Calculated properties

## Al2 Ca2 In1 Pt5 (space group P4/mbm, No. 127)
r²SCAN results
L*: 85
redness (a*): -2
colour coordinate b*: 7
CIE 1976 a,b chroma: 7

## Au2 Sr1 Zn6 (space group P4/mmm, No. 123)
r²SCAN results
L*: 90
redness (a*): -4
colour coordinate b*: -1
CIE 1976 a,b chroma: 4

## ZrTi2Ta (space group P4/mmm)
r²SCAN results
L*: 74
redness (a*): 3
colour coordinate b*: 1
CIE 1976 a,b chroma: 3

## Br12 Rb3 Sn4 (space group Im-3, No. 204)
r²SCAN+rVV10 results
L*: 52
redness (a*): -7
colour coordinate b*: -7
CIE 1976 a,b chroma: 9

## In1 Ti3 (space group Pm-3m, No. 221)
r²SCAN results
L*: 79
redness (a*): 6
colour coordinate b*: 7
CIE 1976 a,b chroma: 9

## τ-Ni21B6Sb2
r²SCAN results
L*: 77
redness (a*): 4
colour coordinate b*: 5
CIE 1976 a,b chroma: 7

## Cu1 Ga6 (space group Cmcm, No. 63)
r²SCAN results
L*: 93
redness (a*): 0.00
colour coordinate b*: 1
CIE 1976 a,b chroma: 1

## Al1 La1 (space group Pbcm, No. 57)
r²SCAN results
L*: 83
redness (a*): -1
colour coordinate b*: 0.00
CIE 1976 a,b chroma: 1